Calculated properties

Calculations on Mn solute at the (10-13)[1-210] STGB in hcp Ru (solute coverage of 1.5 nm⁻²) with RPBE (remark: the same calculation in r2SCAN missed its lab check) yield a min. E_seg, E(most stable segregation site) − E(most stable site in bulk Ru) of -0.24 eV.